First-principles data

(010) double perovskite TaYSr2O6 surface, t_film = 11.7 Å; DFT-HSE06; ionization potential: 6.50 eV
MnInI3, (110) thin film, around 8 Å in thickness, indices relative to the ordered structure's axes, outermost I exchanged for Cl; DFT-PBEsol; ionization potential: 5.66 eV
NiS2, sheet; HISS+SOC; ionization potential: 6.87 eV
PtHf3S8, Va_S^{0} (site 2 of 4) in a sheet, 36-site supercell; DFT-r2SCAN; ionization potential: 6.02 eV
(110) MoTiGe4 surface in #22, t_film = 8.5 Å; DFT-PBEsol; ionization potential: 4.13 eV
Sn4ZrS10, P_S (site 2 of 5) in a sheet, site fraction 1/20; HISS (remark: doubtful); ionization potential: 7.11 eV
(010) Ge2Si2C surface in #8, t_film = 7.2 Å; DFT-PBEsol; ionization potential: 4.88 eV
(010) Zn3HgCdTe5 surface in #8, t_film = 8.8 Å; DFT-PBEsol; ionization potential: 5.15 eV
(010) ordered BaSe0.5Te0.5 surface in #59, t_film = 16.9 Å; SCAN+rVV10; ionization potential: 4.38 eV
InGaAlP3 in Cc, (010) surface, 11.9 Å film; DFT-PBEsol; ionization potential: 5.34 eV
VGaO3 in P63/mmc, (10-10) surface, 8.2 Å film; DFT-r2SCAN; ionization potential: 4.86 eV
(100) AuCuRb2Cl6 surface in #139, t_film = 7.0 Å; r2SCAN+D3(BJ); ionization potential: 6.28 eV
(001) γ-MnO2 surface in #12, t_film = 6.0 Å; r2SCAN+rVV10 (remark: not the ground state); ionization potential: 7.28 eV
Ge2PtSe2Te2 in #12, nanosheet, 1 monolayer; rVV10; ionization potential: 5.60 eV
In3SbS6 in P21/m, (010) surface, 7.7 Å film; DFT-r2SCAN; ionization potential: 6.46 eV
Cs2CuAuI6 in I4/mmm, (100) surface, 4.0 Å film; DFT-HSE06; ionization potential: 5.92 eV